1. ordered Ga0.125Al0.875N in Cm, Ce_Ga center, an ordered alloy: DD-RSH-CAM d_min(Ce–N), q = +1 2.14 Å, Ce off-site displacement, q = +1 0.05 Å, d_min(Ce–N), q = 0 2.23 Å, Ce off-site displacement, q = 0 0.02 Å